Computed values

crystal  space group  method  result
Mn2ScSi2  I4/mmm  DFT-r2SCAN  electrons per atom (filled shells, Sc 3d) 1.9; band centre from the Fermi level (filled shells, Sc 3d) -2.08 eV; electrons per atom (filled shells, Mn 3d) 5.9; band centre from the Fermi level (filled shells, Mn 3d) -2.14 eV; electrons per atom (filled shells, Si 3p) 3.2; band centre from the Fermi level (filled shells, Si 3p) -3.53 eV
Bi4Ti3Ca  Fmmm  DFT-r2SCAN  electrons per atom (filled shells, Ti 3d) 3.0; band centre from the Fermi level (filled shells, Ti 3d) -1.33 eV; electrons per atom (filled shells, Bi 6s) 1.8; band centre from the Fermi level (filled shells, Bi 6s) -11.09 eV; electrons per atom (filled shells, Bi 6p) 3.7; band centre from the Fermi level (filled shells, Bi 6p) -2.78 eV
In6Y11Ge4  I4/mmm  DFT-r2SCAN  electrons per atom (filled shells, Y 4d) 2.0; band centre from the Fermi level (filled shells, Y 4d) -1.70 eV; electrons per atom (filled shells, In 5s) 1.1; band centre from the Fermi level (filled shells, In 5s) -5.49 eV; electrons per atom (filled shells, In 5p) 2.4; band centre from the Fermi level (filled shells, In 5p) -1.86 eV
Ca3Ir2Ga4  C2/m  DFT-r2SCAN  electrons per atom (filled shells, Ir 5d) 8.2; band centre from the Fermi level (filled shells, Ir 5d) -2.43 eV; electrons per atom (filled shells, Ga 4s) 1.3; band centre from the Fermi level (filled shells, Ga 4s) -6.54 eV; electrons per atom (filled shells, Ga 4p) 2.5; band centre from the Fermi level (filled shells, Ga 4p) -2.85 eV